DFT results

The reaction HfCpCl3 → Hf(C5H5)Cl2* + Cl* (HfCpCl3 = trichloro(cyclopentadienyl)hafnium) on clean TiN(100) surface (simulation cell cross-section 1.16 nm²) was studied in r2SCAN+rVV10, where its Bader charge of the reacting Ti atom at the transition state equals 1.80 e, its Bader charge of the reacting Hf atom at the transition state equals 2.09 e and its Bader charge of the reacting Cl atom at the transition state equals -0.74 e. The etch step PF3(g) → F (on 1 Ti) + PF2 (on 1 O and 1 Ti) (PF3 breaking its P-F bond) on bare anatase TiO2(101) (1.16 nm² cell) was studied in r2SCAN+rVV10 (remark: charges from the smooth valence density), where its Bader charge of the reacting Ti atom at the transition state equals 2.36 e, its Bader charge of the reacting O atom at the transition state equals -1.20 e, its Bader charge of the reacting P atom at the transition state equals 2.29 e and its Bader charge of the reacting F atom at the transition state equals -0.73 e. The reaction EtOH → OEt* + H* (by O-H scission; EtOH = ethanol) on bare C54-phase TiSi<sub>2</sub>(001) (simulation cell cross-section 1.57 nm²) was studied in r2SCAN+rVV10 (remark: the slab has a lower form), where its Bader charge of the reacting Ti atom at the transition state equals 1.43 e, its Bader charge of the reacting Si atom at the transition state equals -0.47 e, its Bader charge of the reacting O atom at the transition state equals -1.14 e and its Bader charge of the reacting H atom at the transition state equals 0.12 e.